Computed values

YMg2Si2 [C2/m] by r²SCAN => formation enthalpy -0.41 eV atom⁻¹
Sc4Ru3Ir [Im-3m] by r²SCAN => average volume per atom 16.4 Å^3/atom
Mg2Cd4TeSSe4 [C2/m] by HSE => formation enthalpy -0.81 eV atom⁻¹
Fr2CsRbPt2H4 [Amm2] by PET-MAD-S 1.6 (machine-learned potential) => average volume per atom 27.4 Å^3/atom